{"compound": "SmBr3 (samarium tribromide)", "space_group": "#63", "system": "(0 0 1) surface plane, Br-terminated, with SmBr beneath, from the bulk band edges", "method": "r²SCAN+rVV10", "remark": "4f levels left out", "electron affinity [eV]": 4.30}
{"compound": "C2CaMnO6(0001)", "space_group": "#148", "system": "terminated by half a layer of Mn, with CO3 beneath, from the bulk band edges", "method": "HSE", "electron affinity [eV]": 0.41}
{"compound": "HfPd4Sb4Ti2(1 1 0)", "space_group": "#121", "system": "Pd-terminated, with Ti2Sb2 beneath, from the bulk band edges", "method": "HSE", "electron affinity [eV]": 3.61}
{"compound": "GeHfO6Sr2(0 0 1)", "space_group": "#123", "system": "HfO2-terminated, with SrO beneath, from the bulk band edges", "method": "HSE", "electron affinity [eV]": 2.04}
{"compound": "Hf3SiO8", "space_group": "I-42m", "system": "(101) surface, ending in O over Hf and O, from the bulk band edges", "method": "r²SCAN", "electron affinity [eV]": 1.75}
{"compound": "Ba3O11Te4(0 0 1)", "space_group": "#2", "system": "Te-terminated, with BaO3 beneath, from the bulk band edges", "method": "HSE", "electron affinity [eV]": 1.24}
{"compound": "K2NiZr2F12·6H2O(1 0 0)", "space_group": "#14", "system": "F-terminated, with H beneath, from the bulk band edges", "method": "HSE", "electron affinity [eV]": 1.36}
{"compound": "F6GePd(10-11)", "space_group": "#148", "system": "terminated by half a layer of Pd, with F beneath, from the bulk band edges", "method": "r²SCAN", "electron affinity [eV]": 6.87}
{"compound": "H3O8VY3(0 0 1)", "space_group": "#11", "system": "terminated by 2 O, with 3 H beneath, from the bulk band edges", "method": "r²SCAN+U", "electron affinity [eV]": 1.84}
{"compound": "F6FeNb(-1 1 1)", "space_group": "#2", "system": "F-terminated, with 2 F beneath, from the bulk band edges", "method": "HSE", "electron affinity [eV]": 4.09}
{"compound": "C2H2AgClN2S2(0 1 0)", "space_group": "#19", "system": "terminated by H (out of NH), with Cl, S, AgC, N (out of NH) and C beneath, from the bulk band edges", "method": "r²SCAN+rVV10", "electron affinity [eV]": 3.09}
{"compound": "H8MnN4Na2(1 0 0)", "space_group": "#14", "system": "terminated by 2 H, with half a layer of H, half a layer of N, N, half a layer of H and NaMn beneath, from the bulk band edges", "method": "HSE", "electron affinity [eV]": 1.75}
{"compound": "BiGdO4(1 0 -1)", "space_group": "#14", "system": "terminated by half a layer of O, with 2 O, half a layer of O and Bi beneath, from the bulk band edges", "method": "r²SCAN", "electron affinity [eV]": 5.75}
{"compound": "AgGaSe4Zn2(0 0 1)", "space_group": "#121", "system": "terminated by half a layer of Zn, with 2 Se beneath, from the bulk band edges", "method": "r²SCAN", "electron affinity [eV]": 4.24}
{"compound": "Mo2S4Se2W(0001)", "space_group": "#156", "system": "S-terminated, with Mo, S and S beneath, from the bulk band edges", "method": "r²SCAN+rVV10", "electron affinity [eV]": 4.58}
{"compound": "Zn2InGaO5", "space_group": "P63/mmc", "system": "(10-12) surface, ending in half a plane of O over O, half a plane of Ga, Zn, half a plane of O and O, from the bulk band edges", "method": "r²SCAN", "electron affinity [eV]": 4.47}
{"compound": "SnB2S4", "space_group": "P21/c", "system": "(110) surface, ending in SnB over SnS, from the bulk band edges", "method": "HSE", "electron affinity [eV]": 3.19}
{"compound": "BeSe (beryllium selenide)", "space_group": "#136", "system": "(1 1 0) surface plane, terminated by half a layer of Be2Se2, with Be beneath, from the bulk band edges", "method": "r²SCAN", "electron affinity [eV]": 2.83}
{"compound": "C4H4N4O2Zn(1 0 -2)", "space_group": "#14", "system": "H-terminated, with O beneath, from the bulk band edges", "method": "r²SCAN+rVV10", "electron affinity [eV]": 2.15}
{"compound": "Se4SnZn2(1 0 0)", "space_group": "#121", "system": "terminated by 2 Se, with Zn2Sn beneath, from the bulk band edges", "method": "r²SCAN+rVV10", "electron affinity [eV]": 4.91}
{"compound": "KInP2O7 (potassium indium pyrophosphate)", "space_group": "#14", "system": "(1 1 0) surface plane, O-terminated, with half a layer of K2O2 and K beneath, from the bulk band edges", "method": "HSE", "electron affinity [eV]": 2.04}
{"compound": "strontianite (strontium carbonate)", "system": "(1 0 0) surface plane, CO3-terminated, with 2 Sr beneath, from the bulk band edges", "method": "HSE", "electron affinity [eV]": 0.77}
{"compound": "orthorhombic iron diselenide(1 0 0)", "system": "Se-terminated, with Fe beneath, from the bulk band edges", "method": "HSE", "electron affinity [eV]": 4.43}
{"compound": "SnSi2O6", "space_group": "C2/c", "system": "(100) surface, ending in O over Sn, from the bulk band edges", "method": "r²SCAN", "electron affinity [eV]": 4.47}